First-principles data

Task: estimate the RPBE + transition-state theory with r2SCAN vibrations result for HfSi (Pnma, orthorhombic) (stoichiometric crystal) (remark: the same calculation in r2SCAN missed its lab check on diffusion in compounds; a lower path may exist).
Answer: Arrhenius activation energy of the c-axis mass-transport diffusion coefficient of Hf (not the tracer coefficient) at 300 °C 5.51 eV, log₁₀(Dc / cm² s⁻¹) for net Hf transport at 100 °C (non-tracer) -74.4, log₁₀(Dc / cm² s⁻¹) for net Hf transport at 300 °C (non-tracer) -48.5 and log₁₀(Dc / cm² s⁻¹) for net Hf transport at 400 °C (non-tracer) -41.3